Compound & Method & Interfacial work of separation [J m⁻²] & Shortest distance across the interface [angstrom] & Interfacial dipole shift [eV] \\
\hline
tetragonal ZnSnP2(110) grown on cubic GaAs(110) & r²SCAN+rVV10 & 1.81 & 2.34 & 0.0725 \\